Q: What does HSEsol give for Rb2Au2IBr5 (P1, No. 1) (remark: doubtful: it includes the strain energy of another functional's geometry)?
A: The energy of mixing from RbAuI3 and RbAuBr3 in the C2/m structure is -0.597 meV/atom.